First-principles data

SevenNet-l3i5 (machine-learned potential) gives Ba3TaTi2O9 (No. 123) a bulk modulus B of 138 GPa.

PET-OMAD-S (machine-learned potential) predicts that Cd4SSe2Te (No. 8) has a bulk modulus B of 50 GPa.

PBE predicts that Sr2TiRuO6 (No. 87) (under biaxial strain of -2.4% in the (100) plane) has an atomic volume of 11.9 Å³ per atom.

HSE06@PBE predicts that Cd4SiS6 (No. 9) (+3% shear deformation between [010] and [001]) has a computed band-gap energy of 2.51 eV. Experimentally, unstrained Cd4SiS6 (monoclinic, Cc) has a band gap of 2.75 eV.